Simulation summary

- Rb3TeO3F3 (R3): DFT (r2SCAN) static ε_r 7